Calculated properties

Compound & Case & Functional & Rh-C separation at the saddle point for the dissociating bond [Å] & ν_imag of the transition state (magnitude, slab frozen) [cm⁻¹] & q_ads(TS), net Bader charge [e] & ZPE(TS) − ZPE(reactant state) [eV] \\
\hline
the reaction Rh(CH2CHCHCH2)(Cp)* → Rh(CH2CHCHCH2)* + (Cp)* on Rh(211) precovered with 7.9 NH per nm² & 1.78 nm² cell & rev-vdW-DF2 & 2.63 & 60 & -0.37 & -0.16 \\